According to r2SCAN, a Si dangling bond (backed by three Si, a centre of the Pb family) with added OH near the interface of Si(110)/SiO2 system (at a depth of 0.8 Å in the Si from interface 2) (remark: one site in one model; the site was built around H, so may be tight; a lower structure may be missing; not checked against measurements) has a dissociation energy into the defect plus a free OH radical (positive if bound), charge 0 conserved of 4.40 eV, a binding energy (positive if bound) relative to a free OH radical, Fermi level at the VBM of Si of 4.40 eV, an E_bind (gas-phase OH radical reference, >0 = bound), EF at midgap of Si of 4.40 eV and an Eb relative to an isolated OH radical (positive if bound), EF at the conduction-band minimum of Si of 4.40 eV.
At the HISS level, the Ge dangling bond backed by Ge_2O, with added OH, in the interface region of Al2O3 on a Ge(001) substrate (interface 2 (lower Ge(001) face in contact with Al2O3), 0.2 Å into the Ge) (remark: one site in one model; the site was built around H, so may be tight; a lower structure may be missing; the passivant also bonds to other atoms; not checked against measurements) shows a dissociation energy into the defect plus a free OH radical (positive if bound), charge 0 conserved of 3.50 eV, a binding energy (positive if bound) relative to a free OH radical, Fermi level at the VBM of Ge of 3.00 eV, an E_bind (gas-phase OH radical reference, >0 = bound), EF at midgap of Ge of 3.47 eV and an Eb relative to an isolated OH radical (positive if bound), EF at the conduction-band minimum of Ge of 3.01 eV.
At the HSE06 level, Ge dangling bond with three Ge back-bonds in the presence of added OH, near the SiO2/Ge(001) interface (at a depth of 1.0 Å in the Ge from interface 2) (remark: one site in one model; the site was built around H, so may be tight; a lower structure may be missing; its depth differs with its charge; not checked against measurements) shows a dissociation energy into the defect plus a free OH radical (positive if bound), charge 0 conserved of 3.55 eV, a binding energy (positive if bound) relative to a free OH radical, Fermi level at the VBM of Ge of 3.48 eV, an E_bind (gas-phase OH radical reference, >0 = bound), EF at midgap of Ge of 3.15 eV and an Eb relative to an isolated OH radical (positive if bound), EF at the conduction-band minimum of Ge of 2.82 eV.